{"compound": "N dangling bond (backed by two Si) with added H near the interface of SiO2 on Si3N4 (model 2)", "system": "distance from interface 2 into the amorphous Si3N4: 1.6 Å", "method": "HISS", "remark": "one site in one model; shallow levels aren't counted; a lower structure may be missing; the carrier is trapped on other atoms nearby", "equilibrium trap charge state with E_F at E_v of a-Si3N4 [e]": 1, "charge state of lowest formation energy at the conduction band minimum of amorphous Si3N4 [e]": 0.00}